a-Al2O3 on a-In3GaZn2O8, O vacancy (charge 0; 1.1 Å into the amorphous In3GaZn2O8 from the interface; nearest its centre are Ga at 1.8 Å, In at 1.9 Å and O at 2.7 Å) in a stack / PBEsol on HSE06 geometries (remark: atoms' shifts narrowly missed their lab check; one small model of the interface; includes a wider rearrangement of the stack; atoms move off their sites) / initial-state shift in the 2p binding energy of one aluminum atom caused by the defect centered 2.9 Å away -0.03 eV / initial-state shift in the 1s binding energy of one oxygen atom caused by the defect centered 3.0 Å away -0.27 eV / initial-state shift in the 1s binding energy of one oxygen atom caused by the defect centered 3.1 Å away -0.49 eV / initial-state shift in the 1s binding energy of one oxygen atom caused by the defect centered 3.2 Å away -0.80 eV / initial-state shift in the 1s binding energy of one oxygen atom caused by the defect centered 3.3 Å away -0.59 eV / initial-state shift in the 2p binding energy of one aluminum atom caused by the defect centered 3.3 Å away -0.28 eV
Al2SiO5 on GaN(0001), N dangling bond (backed by three Ga) with S in place of the N (charge +1; spin moment 1 μB; 0.6 Å into the GaN from the interface at the N face (000-1) of GaN; nearest its centre are S at 0.0 Å, Ga at 2.2 Å and Ga at 2.3 Å) in a stack / PBEsol on HSE06 geometries (remark: atoms' shifts narrowly missed their lab check; one small model of the interface; its carriers may lie in a trap of the stack's own) / defect-induced Al 2p core-level binding energy shift (initial-state approximation, single atom at 3.4 Å from the defect centre, higher-valued of 2 groups there) 0.43 eV / initial-state shift in the 1s binding energy of one nitrogen atom caused by the defect centered 3.5 Å away 0.36 eV